DFT results

DFT-PBEsol run on Rb₂PbBrI₃ [Immm] finished: orientationally averaged effective hole mass (harmonic average) = 0.251 m0, frequency of the highest optical mode at Γ in the computed cell = 115.1 cm⁻¹
DFT-HSE06 run on HfPt₂Au [I4/mmm], +1% biaxial strain in the (001) plane finished: near-Fermi-level density of states (DOS, window half-width ≈ 0.2 eV) = 0.235 states/eV per atom, average vF = 8.326 10⁵ m/s, strain-induced change in total energy = 3.074 meV atom⁻¹, mean in-plane stress σ∥ (positive = tensile) = 2.864 GPa
DFT-HSE06 run on MgCr₂O₅ [Cmcm], on the lattice of MgV2O5 finished: near-Fermi-level density of states (DOS, window half-width ≈ 0.4 eV) = 0.146 states/eV per atom, spin polarisation of the electronic states near the Fermi level = 100 %, largest on-site spin moment = 1.800 μ_B
DFT-r2SCAN run on Li2TlP [Fm-3m] finished: theoretical density = 5.838 g/cm³, mean nearest-neighbour distance = 2.845 Å, a-axis length = 6.570 Å, P-site bond length averaged over the 8 nearest neighbours = 2.845 Å
DFT-HSE06 run on C49 hafnium disilicide [Cmcm], at 4 GPa (remark: without LO-TO splitting) finished: highest-frequency Γ mode without LO–TO splitting = 465 cm⁻¹
DFT-PBEsol run on Ba₂MgBi₂ [Cmc2₁] finished: orientationally averaged effective hole mass (harmonic average) = 0.188 m0, modulus of rigidity (Hill average) = 15.70 GPa, E_VRH = 39.82 GPa, Hill-averaged Poisson ratio = 0.268, longitudinal wave velocity of the polycrystalline aggregate = 2.848 km s⁻¹, isotropic aggregate VS = 1.603 km s⁻¹
DD-r2SCANH+SOC run on beta-HfNBr [R-3m] finished: calculated minimum direct energy gap = 4.030 eV
rVV10 run on WMo₃Te₈ [Imm2], -1.5% biaxial strain in the (010) plane finished: mean atomic volume = 26.0 A^3/atom
rVV10 run on HfTiSe₄ [P2/m] (remark: without LO-TO splitting) finished: highest-frequency Γ mode without LO–TO splitting = 251 cm⁻¹
DFT-r2SCAN run on KScCdF6 [P312] finished: mean atomic volume = 17.3 A^3/atom
DFT-r2SCAN run on Sc₄YN₅ [I4/m] finished: orientationally averaged effective hole mass (harmonic average) = 0.357 m0, modulus of rigidity (Hill average) = 153.8 GPa, E_VRH = 367.0 GPa, C11 = 400.0 GPa, C12 = 98.10 GPa
DFT-HSE06 run on Cd₄SnSe₅ [I4/mmm], +2% uniaxial strain along [110] finished: near-Fermi-level density of states (DOS, window half-width ≈ 0.2 eV) = 0.097 states/eV per atom, strain-induced change in total energy = 2.654 meV atom⁻¹, σ_uniaxial (tensile > 0) = 1.753 GPa